GGA-PBEsol run on Nb3Cu2 (space group I4/mmm), (110) surface, 6.9 Å film finished: γ_surf = 2.17 J/m^2
r²SCAN run on AlSc2Y (space group No. 99), (110) surface plane, thickness t = 9.4 Å finished: mean nearest-neighbour distance = 2.996 Å, film thickness (nucleus to nucleus) = 7.433 Å, minimum nearest-neighbour distance = 2.867 Å
r²SCAN run on GaIn7Se5S3, two-dimensional crystal (remark: doubtful) finished: ionisation energy = 6.22 eV
HSE run on Sr2CN2ClBr (space group No. 8) finished: ΔH_f = -1.61 eV per atom
HSE run on α-tellurium dioxide (space group No. 92), Mo atom occupying a Te lattice site, dopant: Mo, 12.5% (remark: doubtful: differences from other cells or methods may come from unequal k-meshes, smearings or other settings) finished: largest single-site spin moment (m_max) = 1.220 μB
GGA-PBEsol run on niobium disilicide (NbSi2) (space group No. 151), neutral interstitial N atom, calculated in a cell of 27 atoms finished: average DOS within approximately ±0.4 eV of the Fermi level = 0.302 states/eV per atom
r²SCAN run on SnPd3NiAg (space group No. 160) finished: average DOS within approximately ±0.4 eV of the Fermi level = 0.739 states/eV per atom
r2SCAN+D3(BJ) run on GaIn4P4As (space group No. 44), (100) surface plane, thickness t = 4.1 Å finished: ionisation energy = 5.33 eV
r²SCAN run on Ga3InLa4O12 (space group No. 2) finished: CBM effective mass = 0.52 m0
HSE run on KRb4I5 (space group No. 139), (110) surface plane, thickness t = 14.5 Å finished: γ_surf = 0.08 J/m^2
GGA-PBEsol run on LaNi2Ga, (10-10) film, about 11 Å thick (on the ordered crystal's own axes) (remark: doubtful) finished: average DOS within approximately ±0.2 eV of the Fermi level = 0.730 states/eV per atom
GGA-PBEsol run on Sc4Ge2O (space group No. 139), Sb atom occupying a Ge lattice site, 1 of 10 replaced finished: average DOS within approximately ±0.4 eV of the Fermi level = 0.776 states/eV per atom